First-principles data

With GFN1-xTB (tight binding), we obtain for trigonal WTiS<sub>2</sub>Se<sub>2</sub> (P3m1, #156) (remark: doubtful: it relaxed to a cell whose proportions differ from the given one's by over 8%) a V/N of 17 Å^3/atom.
With PET-MAD-S 1.6 (machine-learned potential), we obtain for orthorhombic Pt<sub>3</sub>Cu (Pmmm, #47) (remark: without LO-TO splitting) a maximum zone-center phonon frequency (no LO-TO splitting) of 197 cm^-1.
Experimentally, BAs (F-43m) has a bulk modulus of 148 GPa (cubic). With r2SCAN, we obtain for c-boron arsenide an incompressibility of 142 GPa.
With LDA, we obtain for WMoO6 (P4cc) (remark: doubtful: it includes the strain energy of another functional's geometry) a ΔH<sub>f</sub> of -2.4 eV/atom.